- IGZO [P2/m], V_O–Li_Zn center, Ga and Zn ordered in rows, charge -1, on the O site with 1 Zn at 1.98 Å and 3 In at 2.15 to 2.17 Å, atom: In with 5 O at 2.22 to 2.27 Å, 2.0 Å from the defect: r2SCAN ΔSCF (remark: such values missed their lab check, which had only other elements) In 3d binding energy shift with respect to the corresponding site in the pristine bulk -0.57 eV, In 3d BE shift referenced to the mean over In sites in the pristine host -0.55 eV, In 3d BE shift due to initial-state effects, relative to the same lattice site in the pristine bulk 0.01 eV, final-state contribution to the In 3d core-level shift relative to the same site in the perfect crystal -0.58 eV